First-principles data

1. HfZr2TiSi8 (Amm2): PBEsol+SOC DOS within ~0.4 eV of EF 0.259 states/eV per atom
2. rhombohedral RuIrSi₄ (R3̄m, No. 166): GGA-PBE formation energy per atom -0.36 eV per atom